Formula; Space group; Method; Result
trigonal strontium palladium tungsten oxide SrPdWO6; No. 149; r2SCAN + SOC; "spin splitting ΔE_VB 110 meV; energy separation of the spin-split conduction bands 20 meV"
tetragonal Zr-Ni-Pd compound ZrNi2Pd; No. 123; r2SCAN; "real part of the relative permittivity at 633 nm 16; imaginary part of the relative permittivity at 633 nm 52"
triclinic Na2HP3O9; No. 2; r2SCAN; "C24 -2.4 GPa; C25 -0.3 GPa; C26 2.1 GPa; C34 0.9 GPa; C35 1.7 GPa; C36 -0.9 GPa"
orthorhombic tantalum platinum selenide TaPtSe5; No. 63; r2SCAN+rVV10; "Im ε_inter at ħω = 0.5 eV 20; Im ε_inter at ħω = 0.75 eV 17; Im ε_inter at ħω = 1 eV 18; Im ε_inter at ħω = 1.25 eV 18; Im ε_inter at ħω = 1.5 eV 12; Im ε_inter at ħω = 2 eV 12"
hexagonal scandium nickel phosphide Sc6NiP2; No. 189; r2SCAN; "R(450 nm) 41 %; R(550 nm) 38 %; R(633 nm) 45 %; R(650 nm) 46 %"
BaInF5; Immm; r2SCAN; energy offset between the first and second valence bands 0.09 eV
Sn5Se4S; C2/m; r2SCAN+rVV10; "Sn–S nearest-neighbor distance 2.92 Å; Sn–Se nearest-neighbor distance 2.97 Å"
hexagonal CsAs4O6I; No. 191; r2SCAN+rVV10; volume per atom 19.5 A^3/atom
orthorhombic Ga(SH)S; No. 33; r2SCAN; "hole effective mass along the a axis 0.77 mₑ; hole eff. mass (b direction) 3.3 mₑ; c-axis hole mass m_h,c 3.4 mₑ"
monoclinic C5H10N2O2; No. 14; r2SCAN+rVV10; "valence-band hole effective mass at an angle of 6° to the reciprocal axis c* 1.9 mₑ; hole eff. mass (b direction) 13 mₑ; hole effective mass at 6 degrees from the crystallographic a direction 31 mₑ"
ScMo3; Immm; r2SCAN; resistivity–mean free path product along the worst axis 10.6 ×10⁻¹⁶ Ω m²
rhombohedral Y-Ir-Zn compound Y4Ir2Zn; No. 166; r2SCAN; DOS(E_F) 0.67 per eV per atom
rhombohedral europium protactinium oxide Eu3PaO6; No. 148; r2SCAN; Fermi-level DOS including spin-orbit effects 1.23 per eV per atom
orthorhombic Ti-Nb-Pt compound TiNbPt2; No. 65; r2SCAN; E_f -0.83 eV atom⁻¹
Ta2FePd; P4/mmm; r2SCAN; "m(Ta) -0.07 μ_B; m(Fe) 1.59 μ_B"
orthorhombic Rh-Bi compound RhBi; No. 62; r2SCAN; "average Bader volume per Rh atom 18.7 Å3; average Bader volume per Bi atom 22.4 Å3"